First-principles data

We ran HISS on dysprosium nickel oxide (DyNi2O6) in P-31m and found that its largest atomic spin magnetic moment is 5.481 μ_B. We ran DFT-r2SCAN on SrSWO$_{6}$ in P3 and found that its G$_{H}$ is 18.87 GPa, its Young's modulus E in the Hill approximation is 50.40 GPa, its elastic stiffness constant C$_{11}$ is 90.19 GPa, its elastic stiffness constant C$_{12}$ is 62.20 GPa and its elastic stiffness constant C$_{13}$ is 38.61 GPa. We ran DFT-HSE06 on RhPt2NiAl4 in Cmmm and found that its DOS within ~0.2 eV of E$_{F}$ is 0.309 states/eV per atom. We ran DFT-PBEsol on Co$_{2}$FeGa in P4/mmm (cell parameters taken from Co$_{2}$FeAl) and found that its lowest zone-centre optic mode frequency (negative when imaginary) is 125.6 1/cm.